Simulation summary

With scalar-relativistic r²SCAN, we obtain for an isolated pair of neutral Cu and Pb atoms (lowest electronic state found, positive if the Pb end is positive) a dipole moment function μ(R) at R = 0.8 Å of -0.36 D, a dipole moment function μ(R) at R = 0.9 Å of 0.68 D, a dipole moment function μ(R) at R = 1 Å of 0.06 D, a dipole moment function μ(R) at R = 1.1 Å of 0.24 D, a dipole moment function μ(R) at R = 1.2 Å of 0.45 D and a dipole moment function μ(R) at R = 1.3 Å of 0.50 D.
Calculations on gaseous PtOCl2(CO) with ωB97X-D3(BJ) yield an electric dipole moment of 4.76 D.
With scalar-relativistic r²SCAN, we obtain for the isolated neutral He–F diatomic system (for the lowest state found, signed by the polarity of the fluorine end) a dipole moment function μ(R) at R = 0.25 Å of 3.47 D, a dipole moment function μ(R) at R = 0.3 Å of 3.37 D, a dipole moment function μ(R) at R = 0.35 Å of 3.26 D, a dipole moment function μ(R) at R = 0.4 Å of 3.16 D, a dipole moment function μ(R) at R = 0.45 Å of 3.08 D and a dipole moment function μ(R) at R = 0.5 Å of 3.00 D.
Calculations on gaseous [InCl2(NMe2)]2 with PBE0-D3(BJ) yield a molecular dipole moment of 0.24 D, a HOMO level of -8.05 eV, a computed HOMO–LUMO gap of 6.12 eV, a ZPE correction to the electronic energy of 448.9 kJ mol⁻¹, an absolute entropy at 298 K (standard state) of 593 J/(mol K) and a harmonic wavenumber of the most intense infrared absorption of 939 1/cm.
Calculations on the isolated neutral Ru–Te diatomic system (for the lowest state found, signed by the polarity of the tellurium end) with scalar-relativistic r²SCAN yield a dipole moment function μ(R) at R = 1.4 Å of 0.87 D, a dipole moment function μ(R) at R = 1.5 Å of 0.42 D, a dipole moment function μ(R) at R = 1.6 Å of 0.16 D, a dipole moment function μ(R) at R = 1.8 Å of -0.89 D, a dipole moment function μ(R) at R = 2 Å of -2.17 D and a dipole moment function μ(R) at R = 2.2 Å of -2.78 D.
With PBE0-D3(BJ), we obtain for gaseous BH2Me a molecular dipole moment of 0.70 D, a HOMO level of -8.99 eV, a computed HOMO–LUMO gap of 7.75 eV, a ZPE correction to the electronic energy of 145.9 kJ mol⁻¹, an absolute entropy at 298 K (standard state) of 247 J/(mol K) and a harmonic wavenumber of the most intense infrared absorption of 2642 1/cm.
With PBE0-D3(BJ), we obtain for gaseous AlEt3(NH2Me) a molecular dipole moment of 4.10 D, a HOMO level of -6.26 eV, a computed HOMO–LUMO gap of 5.65 eV, a ZPE correction to the electronic energy of 686.4 kJ mol⁻¹, an absolute entropy at 298 K (standard state) of 510 J/(mol K) and a harmonic wavenumber of the most intense infrared absorption of 3060 1/cm.
Calculations on gaseous CH3CH(CH3)NCHCH3 with PBE0-D3(BJ) yield a μ of 1.44 D, a HOMO energy of -7.17 eV, a computed HOMO-LUMO gap of 7.05 eV, a zero-point correction of 401.3 kJ mol⁻¹ and a standard molar entropy S°_m(298 K) of 352 J/(mol K).
Calculations on gaseous Nb(NtBu)H(NEt2)2 with PBE0-D3(BJ) yield a molecular dipole moment of 2.55 D, a HOMO level of -6.25 eV, a computed HOMO–LUMO gap of 5.73 eV, a ZPE correction to the electronic energy of 1077.9 kJ mol⁻¹, an absolute entropy at 298 K (standard state) of 657 J/(mol K) and a harmonic wavenumber of the most intense infrared absorption of 1315 1/cm.
Calculations on the isolated neutral Rb–La diatomic system (for the lowest state found, signed by the polarity of the lanthanum end) with scalar-relativistic r²SCAN yield a dipole moment function μ(R) at R = 2.4 Å of -3.02 D, a dipole moment function μ(R) at R = 2.6 Å of -3.79 D, a dipole moment function μ(R) at R = 2.8 Å of -4.45 D, a dipole moment function μ(R) at R = 3 Å of -4.94 D and a dipole moment function μ(R) at R = 3.25 Å of -5.43 D.
Calculations on the isolated neutral Li–Zn diatomic system (for the lowest state found, signed by the polarity of the zinc end) with scalar-relativistic r²SCAN yield a dipole moment function μ(R) at R = 1.3 Å of -2.63 D, a dipole moment function μ(R) at R = 1.4 Å of -2.59 D, a dipole moment function μ(R) at R = 1.5 Å of -2.57 D, a dipole moment function μ(R) at R = 1.6 Å of -2.58 D, a dipole moment function μ(R) at R = 1.8 Å of -2.66 D and a dipole moment function μ(R) at R = 2 Å of -0.32 D.
Calculations on gaseous C4H11ClSi (SMILES C[Si](C)(C)CCl) (from the crystal with space group Pna21, 4 formula units per primitive cell) with rev-vdW-DF2 yield an electric dipole moment of 2.09 D, a lowest harmonic vibrational wavenumber of 66 1/cm and a d_avg(Si–C) of 1.884 Å.
Calculations on gaseous GaMe2Cl with PBE0-D3(BJ) yield a molecular dipole moment of 2.95 D, a HOMO level of -7.84 eV, a computed HOMO–LUMO gap of 6.94 eV, a ZPE correction to the electronic energy of 191.0 kJ mol⁻¹, an absolute entropy at 298 K (standard state) of 356 J/(mol K) and a harmonic wavenumber of the most intense infrared absorption of 786 1/cm.
With ωB97M-V without VV10//ωB97X-D3(BJ), we obtain for gaseous BH3(SMe2) (name: (dimethyl sulfide)trihydridoboron) an electric dipole moment of 4.65 D.
Calculations on gaseous Nb2I10 (from the crystal with space group P-1, 1 formula unit per primitive cell) with rev-vdW-DF2 yield an electric dipole moment of 0.00 D, a lowest harmonic vibrational wavenumber of 19 1/cm and a d_avg(Nb–I) of 2.772 Å.
With PBE0-D3(BJ), we obtain for gaseous Ru(CO)5 a μ of 0.00 D, a HOMO energy of -7.12 eV, a computed HOMO-LUMO gap of 5.68 eV, a zero-point correction of 108.5 kJ mol⁻¹ and a standard molar entropy S°_m(298 K) of 442 J/(mol K).